DFT results

Cu2 Mg2 O5 Zn1 [Imm2] by DFT (PBEsol) → density of states within about 0.2 eV of the Fermi level 0.462 states/eV per atom, spin polarisation near the Fermi level -79.57 %, largest spin moment on one atom 0.585 μB
Ba3SrAg4Se6 [Cm], -0.5% biaxial strain in the (100) plane by DFT (PBEsol) → calculated band gap 1.00 eV
ordered SnSe0.25S0.75 [Cm] by rVV10 → highest zone-centre vibration of the computed cell 227.0 cm⁻¹, energy of mixing from SnS and SnSe in the P21/m structure 4.431 meV/atom
Ba5Mg [P-62m] by DFT (PBEsol) (remark: without LO-TO splitting) → top optical phonon 112 cm-1
Hf1 O2 [Pbcn] by hybrid DFT (HSE06) → calculated band gap 6.42 eV; vs experiment: Hf1 O2 (phase not stated): band gap 5.68 eV
Ag1 Al1 Cd1 Te3 [Cm] by PBEsol+SOC → hole mass (harmonic mean over directions) 0.113 m_e
Ba3PtO4 [I4/mmm], -0.5% biaxial strain in the (001) plane by DFT (LDA) → volume 17.2 Å³/atom
Cl1 F1 Gd1 I1 [R3m] by r2SCAN+D3(BJ) (remark: without LO-TO splitting) → top optical phonon 337 cm-1